First-principles data

## CdZnSe2 (space group P3m1)
DFT (PBE) results
elastic stiffness constant C33: 92.27 GPa
elastic stiffness constant C44: 16.49 GPa
Poisson's ratio (Hill): 0.330
polycrystalline longitudinal sound velocity: 3.762 km s⁻¹
isotropic aggregate VS: 1.897 km s⁻¹
elastic-constant Debye temperature TD: 212.0 K

## Cd1 Mg1 O6 Sn2 (space group #146), under an applied pressure of 2.5 GPa
DFT (PBEsol) results
mean atomic volume: 11.9 Å3/atom